Compound	Symmetry	Functional	Result
LiBaP	P63/mmc	r²SCAN+rVV10	lowest optical vibration at Γ 64 cm⁻¹; highest vibration at Γ, with the longitudinal shift 398 cm⁻¹; mean frequency of the polar vibrations 126 cm⁻¹
MgAl2F8	C222	r²SCAN+rVV10	lowest optical vibration at Γ -76 cm⁻¹; highest vibration at Γ, with the longitudinal shift 774 cm⁻¹
LiAuO2H2	Ibam	r²SCAN+D4	lowest optical vibration at Γ 63 cm⁻¹; highest vibration at Γ, with the longitudinal shift 3714 cm⁻¹
sofiite (Zn2SeO3Cl2)	-	r²SCAN+rVV10	lowest optical vibration at Γ 14 cm⁻¹; highest vibration at Γ, with the longitudinal shift 836 cm⁻¹
IrAs3	Im-3	r2SCAN meta-GGA	lowest optical vibration at Γ 123 cm⁻¹; highest vibration at Γ, without the longitudinal shift 289 cm⁻¹
LiBeP (lithium beryllium phosphide)	P4/nmm	r²SCAN+rVV10	lowest optical vibration at Γ 206 cm⁻¹; highest vibration at Γ, with the longitudinal shift 638 cm⁻¹; mean frequency of the polar vibrations 288 cm⁻¹
KB3O5	Cm	r²SCAN+rVV10	lowest optical vibration at Γ 66 cm⁻¹; highest vibration at Γ, with the longitudinal shift 1471 cm⁻¹
ordered Na0.5Li0.5F	P-4m2	r²SCAN+rVV10	lowest optical vibration at Γ 154 cm⁻¹; highest vibration at Γ, with the longitudinal shift 585 cm⁻¹
Hg2Zn3C4N4Cl2	C222	r²SCAN+rVV10	lowest optical vibration at Γ -13 cm⁻¹; highest vibration at Γ, with the longitudinal shift 2264 cm⁻¹
TeO2	P-421m	r²SCAN+rVV10	lowest optical vibration at Γ 91 cm⁻¹; highest vibration at Γ, with the longitudinal shift 810 cm⁻¹; least principal static permittivity 3.88
Cs2SiP2	Ibam	r²SCAN+rVV10	lowest optical vibration at Γ 43 cm⁻¹; highest vibration at Γ, with the longitudinal shift 481 cm⁻¹
GaSe	C2/m	r²SCAN+rVV10	lowest optical vibration at Γ 97 cm⁻¹; highest vibration at Γ, with the longitudinal shift 309 cm⁻¹